Computed values

TASK predicts that oxygen vacancy (V_O) close to the interface between amorphous SiO$_2$ and amorphous InGaZnO$_4$ (2.2 Å deep in a-InGaZnO$_4$, measured from interface 2) (remark: one site in one model; one charge is only metastable; the glass itself may hold the carrier; the defect moves or rebonds away from this site; an unsure charge correction; a lower structure may be missing; the same calculation in HSE06 missed its lab check) has a transition level above valence band of amorphous InGaZnO4 (+2/+1) of 2.73 eV.